- Li2CdSn (space group Fm-3m): DFT (r2SCAN) mean atomic volume 19 Å^3/atom
- Hf(H2PO4)(PO4)·2H2O (space group P21): r2SCAN+rVV10 per-atom electron population of the occupied O(2p) states 5.0, occupied O 2p band center relative to the valence band maximum -2.96 eV
- hexagonal Mg3Pt3Ga2 (space group P63/mcm, no. 193): DFT (r2SCAN) mean Bader charge on magnesium atoms 1.57 e, mean Bader charge on platinum atoms -1.95 e, mean Bader charge on gallium atoms 0.58 e
- monoclinic K3Y2NpTe6 (space group C2/m, no. 12): r2SCAN+rVV10 μ_Np 3.85 Bohr magnetons